Simulation summary

crystal	space group	system	method	remark	ω_max(Γ) [cm^-1]
Hg3NBr3	#6	-	r²SCAN	without LO-TO splitting	516
Cd2I3Cl3	#5	(001) plane strained biaxially by +3%	GGA-PBEsol	without LO-TO splitting	260
Hg3SeTe2	#156	-	GGA-PBEsol	without LO-TO splitting	159
HfMoS3Te	#156	pressure: 0.5 GPa	r2SCAN+D3(BJ)	without LO-TO splitting	437
Hf2ZrMoC4	Pmmm	-	PET-OMat-S (machine-learned potential)	without LO-TO splitting	673
PdAlSb	#216	in the unit cell of NiAlSb	r²SCAN	without LO-TO splitting	276
SnMoS3Te	#156	-	rev-vdW-DF2	without LO-TO splitting	412
La3Ge	#221	-	PET-MAD-S 1.6 (machine-learned potential)	without LO-TO splitting	99